## sodium strontium antimonide NaSrSb (space group P6<sub>3</sub>/mmc), -0.5% uniaxial strain parallel to [1-100]
HSE06 results
computed lowest direct band-gap energy E<sub>dir</sub>: 0.269 eV
ΔE vs. the undeformed cell: 0.040 meV/atom
stress along the uniaxial loading direction (positive for tension): -0.064 GPa

## 2H-VS<sub>2</sub> (space group P6<sub>3</sub>/mmc)
rev-vdW-DF2 results
unit-cell parameter a: 3.158 Å
c: 11.84 Å
D<sub>calc</sub>: 3.737 g/cm³
nearest-neighbor distance averaged over all atoms: 2.350 Å
d<sub>min</sub>(S–first shell): 2.350 Å
distance from sulfur to the furthest atom in its first coordination sphere: 2.350 Å